Calculated properties

| Formula | Symmetry | System | Functional | Density of states within about 0.2 eV of the Fermi energy [states/eV per atom] |
|---|---|---|---|---|
| Mg₄La₂AuAg intermetallic | Amm2 | (110) face, 8.0 Å slab | DFT-r2SCAN | 0.749 |